Computed values

formula	system	functional	remark	result
Ge	Cd(Ge) defect, at the measured lattice, charge 0, spin 1, about C3v symmetry, nucleus: Ge with 4 Ge at 2.41 to 2.45 Å, 2.41 Å from the atom with the most spin, mean of 3 alike	PBEsol on HSE06 geometries	probably depends on the cell's size; sensitive to the k-mesh; the isotropic part lacks core polarization	isotropic ⁷³Ge hyperfine constant 0.45 MHz; b(⁷³Ge) (hyperfine tensor with A∥ = a + 2b) -0.24 MHz
4H-SiC(0001) with a monolayer of H bonded atop the surface Si atoms, one per Si	reaction Si-H* + SiH3(NiPr2) → Si-SiH3* + HNiPr2 (ligand exchange on a hydrogen-ended surface), 0.98 nm² supercell	transition-state theory on HSE06-D3(BJ)//r²SCAN+rVV10	not checked against measurements; a lower path may exist; on the hexagonally stacked one of this polytype's two terraces; this method's largest rise lies between other states	log10 k for the surface reaction of the adsorbed reactant (k in s⁻¹, 100 °C) -14.1; log10 k for the surface reaction of the adsorbed reactant (k in s⁻¹, 200 °C) -8.6; log10 k for the surface reaction of the adsorbed reactant (k in s⁻¹, 300 °C) -5.0; log10 k for the surface reaction of the adsorbed reactant (k in s⁻¹, 400 °C) -2.5
a-InGaZnO (In:Ga:Zn = 3:2:1)	O atom (bonded to 2 Ga and 1 Zn; 2.82 Å from the defect) at an O vacancy holding one H (charge +1; as H on metal; the missing O was bonded to 2 In, 1 Ga and 1 Zn; nearest metals Ga at 1.8 Å, Zn at 2.1 Å, In at 2.2 Å, In at 2.5 Å and In at 3.4 Å)	r2SCAN	not checked against measurements; a learned potential made the glass; without the cell's charged background, about 0.2 eV higher per unit of positive charge; with the core hole its sign may differ	initial-state O 1s core-level binding energy shift relative to the O average in the defect-free film 0.26 eV; ΔE_B(O 1s, initial state) with respect to the same site in the defect-free cell -0.04 eV
reaction HCl* → Cl* + H* on Ni-terminated δ-Ni2Si(100) (axes b < a < c) precovered with 5.7 Cl per nm²	surface cell area 1.05 nm²	optB88-vdW//rev-vdW-DF2	the same calculation in rev-vdW-DF2 missed its lab check on clean surfaces' barriers; an adsorbed state may be short-lived	forward activation barrier from the adsorbed reactant 0.40 eV